Calculated properties

Compound; Space group; System; experiment; Functional; Result
indium aluminum gallium phosphide In4AlGaP6; P1; -; -; GGA-PBEsol; "harmonic average of the effective mass of holes over crystal directions 0.182 mₑ; E_mix (ref. In2GaP3 and In2AlP3, both Cm) 0.462 meV per atom"
Bi2Sb4Se6Te3; C2/m; 2D form, 2 layers; -; r2SCAN+D3(BJ); effective mass of electrons 0.11 mₑ
2H-carborundum; -; (10-10) face, 10.7 Å film, hydrogen-capped; -; HSE06@PBE; CBM depth below vacuum 1.79 eV
Ge2N2O; Cmc2_1; (010) face, 8.7 Å film; -; PBE0@PBE; CBM depth below vacuum 4.14 eV
ordered LiCl0.75Br0.25; R-3m; (11-20) face, 9.3 Å film; -; GGA-PBE; CBM depth below vacuum 1.77 eV
Bi2Te3 (bismuth(III) telluride); R-3m; 2D form, 3 layers; Bi2Te3 (R-3m): electron affinity = 5.2 eV; HSE06@PBE; CBM depth below vacuum 4.30 eV
CuPt-ordered GaAlAs2; R3m; (11-20) surface, 10.1 Å film; -; GGA-PBE; CBM depth below vacuum 4.37 eV
tin platinum selenide SnPtSe4; C2/m; -; -; DFT-LDA; density of states within about 0.2 eV of the Fermi energy 0.156 states/eV per atom